coherently strained In₀.₅Al₀.₅As on In₀.₅Ga₀.₅As(001), mean line of the regular As atoms inside the In0.5Ga0.5As in a stack / PBEsol on HSE06 geometries (remark: one small model of the interface; the alloy is an ordered stand-in) / std. dev. over atoms of the initial-state As 3d BE shift 0.00 eV